PET-OMat-S (machine-learned potential) predicts that VTiSi₄ (F222) has an average volume per atom of 13.5 A^3/atom. DFT (PBE) gives PbCl₂ (P4₂/mnm) (remark: without LO-TO splitting) a top zone-centre optical mode of 224 cm-1. r²SCAN+D3(BJ) predicts that AuScNI (R3m) has an average volume per atom of 18.9 A^3/atom. DFT (PBE) predicts that HfNbC₂ (R3̄m) has a crystallographic density Dx of 10.34 g/cm³, an avg. NN distance rNN of 2.268 Å, a cell parameter a of 3.221 Å, a c-axis lattice parameter of 15.84 Å and an average of the 6 shortest interatomic distances from the Nb site of 2.254 Å.